Task: estimate the r2SCAN+rVV10 result for a surface Mo atom (bonded to 10 Mo, and to O and S of the adsorbate; 0.1 Å above the adsorbate-free surface's top heavy atom) beside reacted MeSO3H (split into CH3OS (on Mo), O (on Mo) and OH (on Mo)) on bare Mo(110) (coverage 0.89 per nm²) (remark: other products may be lower).
Answer: Mo-Mo bond length (min) 2.67 Å, length of the longest molybdenum–molybdenum bond 3.22 Å, length of the Mo-O bond to the adsorbed species 2.13 Å and length of the Mo-S bond to the adsorbed species 2.40 Å